Compound	Space group	System	Theory	Remark	Result
Ti2SiAsTe2	P-4m2	isolated sheet, 1-layer	rVV10	-	energy of cleavage 0.48 J m-2
Ba2IrPtGe	P4/nmm	-	PBEsol	-	near-Fermi-level density of states (DOS, window half-width ≈ 0.4 eV) 0.401 states/eV per atom
SrCaIn2Al2Te8	P422	-	r2SCAN	-	atomic volume 34.9 Å³/atom
ZrMoS2Te2	Cm	isolated sheet, number of layers: 2	HSE06+D3(BJ)	-	near-Fermi-level density of states (DOS, window half-width ≈ 0.2 eV) 0.407 states/eV per atom
Nb2C	P-3m1	(11-20) surface, film thickness 6.2 Å	SevenNet-0 (machine-learned potential)	-	surface energy γ 2.82 J m-2
BaHfS3	Cmmm	-	PBE0	-	computed width of the largest electronic gap close to EF 2.318 eV; computed energy gap between occupied and unoccupied states 2.318 eV
Hf2Mo2C3	C2/m	(110) surface, film thickness 9.0 Å	HSE12s	-	near-Fermi-level density of states (DOS, window half-width ≈ 0.2 eV) 0.295 states/eV per atom
SrNiGe2	Cmcm	(001) surface, film thickness 6.3 Å	N12	doubtful: it includes the strain energy of another functional's geometry	surface energy γ 1.01 J m-2
HgTeSe2	C2/m	isolated sheet, 1-layer	MVS	-	computed band gap 2.29 eV
SrB2S4	R-3	arsenic incorporated on the sulfur sublattice (AsS) (2-fold site), site fraction 1/24	PBEsol	-	energy of substitution 2.72 eV
HfRhNiSn	F-43m	-	HSE06	doubtful: it includes the strain energy of another functional's geometry	formation energy -0.75 eV atom⁻¹
InAl5P2As4	P1	silicon incorporated on the arsenic sublattice (SiAs) (site 1 of 4), site fraction 1/8	HSE06	-	computed width of the largest electronic gap close to EF 1.604 eV; computed energy gap between occupied and unoccupied states 0.000 eV